Crystal; Symmetry; Theory; Remark; Highest optical phonon frequency at Γ [cm⁻¹]
Mg2CdTeSe2; Cmc21; r2SCAN+rVV10; without LO-TO splitting; 295
Sm2SiO4Se; Pbcm; r²SCAN; without LO-TO splitting; 967